Computed values

r2SCAN+rVV10 predicts that Er7IrI12 (space group R-3, rhombohedral) has a m*<sub>DOS</sub> (electrons) of 4.7 m_e, a conduction-band effective DOS at 300 K of 2.5e+20 cm⁻³, an energy separation to the next conduction band of 0.29 eV, a hole effective mass of 2.2 m_e, a hole DOS effective mass of 6.5 m_e and an effective valence band density of states (300 K) of 4.2e+20 cm⁻³.